Calculated properties

Si diffusion along the Σ19 (116)[1-10] symmetric tilt grain boundary in bcc Mo
functional: r2SCAN
remark: this method missed its lab check
ΔE_sub of Si relative to the most stable Si state there: 0.00 eV
energy of the Si–vacancy complex on Mo sites above the most stable Si configuration there: 0.77 eV
Si interstitial(cy) energy relative to the Si ground-state configuration there: 0.41 eV